r²SCAN+rVV10 gives a surface Al atom (bonded to 3 O, and to Cl of the adsorbate; 0.3 Å above the adsorbate-free surface's top heavy atom) beside intact adsorbed MoOCl4 on bare α-Al2O3(0001) (coverage 0.73 per nm²) (remark: partly dissociated, with a bond stretched by over 18%; a bond of the surface opens) a shortest bond length Al-O of 1.72 Å, a longest bond length Al-O of 1.74 Å and a bond length Al-Cl (to the adsorbate) of 2.37 Å.